Computed values

At the DD-r2SCANH with spin-orbit coupling level, monoclinic Ga2Se5 (space group C2/m) shows a DD-r²SCANH direct–fundamental gap difference Eg,dir − Eg of 0.33 eV.

According to DD-r2SCANH with spin-orbit coupling, CsRb(SH)2 (space group I4/m) has a DD-r²SCANH direct–fundamental gap difference Eg,dir − Eg of 0.00 eV.

At the DD-r2SCANH with spin-orbit coupling level, tetragonal BaH(OH) (space group P4/nmm) shows a DD-r²SCANH direct–fundamental gap difference Eg,dir − Eg of 0.00 eV.

According to DD-r2SCANH with spin-orbit coupling, monoclinic Ca2Ga2GeO7 (space group P21) has a DD-r²SCANH direct–fundamental gap difference Eg,dir − Eg of 0.10 eV.